| compound | system | method | remark | result |
|---|---|---|---|---|
| amorphous Si3N4 with 4.3 NH2 and 4.3 NH per nm² | inhibitor layer of ethanol (bound by EtOH → C2H5O* + H*, opening a bond of the surface), 1.16 nm² cell | HSE06-D3(BJ)//r2SCAN+rVV10 | r2SCAN+rVV10 missed its lab check on layers' densities and losses; one more molecule would fit; one patch of a glass that a learned potential made; sensitive to the site; the slab has a lower form; this layer may not form | incremental reaction energy per molecule from 0.9 to 1.7 molecules per nm² -1.34 eV; incremental reaction energy per molecule from 1.7 to 2.6 molecules per nm² -0.84 eV |
| bare W(110) surface | inhibitor layer of hexanethiol (bound by HexSH → C6H13S* + ½ H2), slab cell with a surface area of 1.48 nm² | RPBE//r2SCAN+rVV10 | r2SCAN+rVV10 missed its lab check on layers' densities and losses | incremental reaction energy per molecule from 4 to 4.7 molecules per nm² -0.50 eV; incremental reaction energy per molecule from 4.7 to 5.4 molecules per nm² 0.09 eV; incremental reaction energy per molecule from 5.4 to 6.1 molecules per nm² 0.53 eV; incremental reaction energy per molecule from 6.1 to 6.7 molecules per nm² 5.17 eV |
| unfunctionalized Cu2O(111) | ordered monolayer of the carboxylic acid C7H6O2 (R-COOH → RCOO* + H*, R = phenyl, H* on a surface anion) | BEEF-vdW on rev-vdW-DF2 geometries | not checked against measurements; a non-stoichiometric surface may be more stable; a small difference, which magnifies errors; at one density or more, not every molecule is bonded to the surface; at one density or more, protons moved, so the layer isn't quite the equation's product; at one density or more, includes a rearrangement of the surface | ΔE_rxn per additional molecule for a coverage change from 3.23 to 4.84 nm⁻² (exothermic if negative) -0.6 eV |
| bare Mo(110) surface | inhibitor layer of trimethoxy(propyl)silane (bound by Si(nPr)(OMe)3 → SiC5H13O2* + CH2O* + ½ H2), slab cell with a surface area of 1.54 nm² | RPBE//r2SCAN+rVV10 | r2SCAN+rVV10 missed its lab check on layers' densities and losses; the first product reacted further | incremental reaction energy per molecule from 0 to 0.7 molecules per nm² -0.52 eV; incremental reaction energy per molecule from 0.7 to 1.3 molecules per nm² 0.02 eV; incremental reaction energy per molecule from 1.3 to 2 molecules per nm² 1.58 eV |
| methylated amorphous SiO2 as a model for SiOCH, with 2.8 Si–CH3 nm⁻² and 1.4 OH nm⁻² | inhibitor layer of trichloro(propyl)silane (bound by Si(nPr)Cl3 + H* → SiC3H7Cl2* + HCl), slab cell with a surface area of 1.45 nm² | rev-vdW-DF2//r2SCAN+rVV10 | r2SCAN+rVV10 missed its lab check on layers' densities and losses; another form might fill its gaps; one patch of a glass that a learned potential made; the slab may have a lower form; this layer may not form | incremental reaction energy per molecule from 0 to 0.7 molecules per nm² -0.62 eV; incremental reaction energy per molecule from 0.7 to 1.4 molecules per nm² 0.67 eV |
| amorphous WO3 with 4.1 OH per nm² (a model of tungsten's native oxide) | inhibitor layer of butylphosphonic acid (bound by BuPO3H2 + OH* → PC4H10O3* + H2O), 1.46 nm² cell | HSE06-D3(BJ)//r2SCAN+rVV10 | r2SCAN+rVV10 missed its lab check on layers' densities and losses; one patch of a glass that a learned potential made | incremental reaction energy per molecule from 0 to 0.7 molecules per nm² -1.25 eV |
| pristine anatase TiO2(101) | ordered monolayer of the sulfonic acid C6H6O3S (R-SO3H → RSO3* + H*, R = phenyl, H* on a surface anion) | r2SCAN+rVV10 on rev-vdW-DF2 geometries | not checked against measurements; a small difference, which magnifies errors | ΔE_rxn per additional molecule for a coverage change from 2.58 to 3.45 nm⁻² (exothermic if negative) -1.8 eV; ΔE_rxn per additional molecule for a coverage change from 3.45 to 5.17 nm⁻² (exothermic if negative) -0.8 eV |
| bare Ru(0001) surface | inhibitor layer of (diethylamino)trimethylsilane (bound by SiMe3(NEt2) → SiC7H18N* + ½ H2), slab cell with a surface area of 1.57 nm² | rev-vdW-DF2//r2SCAN+rVV10 | r2SCAN+rVV10 missed its lab check on layers' densities and losses | incremental reaction energy per molecule from 1.3 to 1.9 molecules per nm² -0.88 eV |